Computed values

isolated Ar⁰–Cr⁰ atom pair, most stable electronic state found within the spin-unrestricted approach; scalar-relativistic r2SCAN; expectation value of the S² operator with the atoms 1.8 Å apart: 12; expectation value of the S² operator with the atoms 2 Å apart: 12; expectation value of the S² operator with the atoms 2.2 Å apart: 12; expectation value of the S² operator with the atoms 2.4 Å apart: 12; expectation value of the S² operator with the atoms 2.6 Å apart: 12; expectation value of the S² operator with the atoms 2.8 Å apart: 12
isolated Ga⁰–As⁰ atom pair, most stable electronic state found within the spin-unrestricted approach; scalar-relativistic r2SCAN; expectation value of the S² operator with the atoms 1.2 Å apart: 0.00; expectation value of the S² operator with the atoms 1.3 Å apart: 0.00; expectation value of the S² operator with the atoms 1.4 Å apart: 0.00; expectation value of the S² operator with the atoms 1.5 Å apart: 0.00; expectation value of the S² operator with the atoms 1.6 Å apart: 0.00; expectation value of the S² operator with the atoms 1.8 Å apart: 0.00
isolated Ni⁰–Cd⁰ atom pair, most stable electronic state found within the spin-unrestricted approach; scalar-relativistic r2SCAN; expectation value of the S² operator with the atoms 2.2 Å apart: 2.03; expectation value of the S² operator with the atoms 2.4 Å apart: 2.03
an isolated pair of neutral Ti and Kr atoms, lowest electronic state found, spin-unrestricted; scalar-relativistic r2SCAN; expectation value of the S² operator with the atoms 0.25 Å apart: 2.01; expectation value of the S² operator with the atoms 0.3 Å apart: 2.01; expectation value of the S² operator with the atoms 0.35 Å apart: 2.01; expectation value of the S² operator with the atoms 0.4 Å apart: 0.00; expectation value of the S² operator with the atoms 0.45 Å apart: 0.00; expectation value of the S² operator with the atoms 0.5 Å apart: 0.00